Computed values

* Sr2CaPbTe4 (space group P2/m), +1.5% uniaxial strain along [001]: RS-DDH calculated band gap 2.87 eV
* In4NP3 (space group R3m), +3% equibiaxial strain in (0001), other strain components zero: r2SCAN calculated band gap 0.00 eV